r2SCAN+rVV10 run on Ba5Bi2Sb (space group Pbam) finished: resistivity times mean free path along worst axis = 662 ×10⁻¹⁶ Ω m², spin polarisation of current = 32 %
r2SCAN+U run on MnRhIrO6 (space group P-31c) finished: resistivity times mean free path along worst axis = 35.4 ×10⁻¹⁶ Ω m², spin polarisation of current = 100 %